crystal; symmetry; system; theory; remark; result
gallium orthovanadate; #13; -; SevenNet-l3i5 (machine-learned potential); doubtful: the cell is unstable against strain in DFT; bulk modulus 185 GPa
Al5C3N; #186; -1.5% (10-10) biaxial strain; HSE06; -; calculated smallest direct gap 2.312 eV
AlHfZr6; #187; in the unit cell of Ti6HfAl; r2SCAN; without LO-TO splitting; highest zone-center phonon frequency 356 cm-1
As2TiZr; #187; -; MS-PBEl; -; density of states within about 0.2 eV of the Fermi level 0.372 states/eV per atom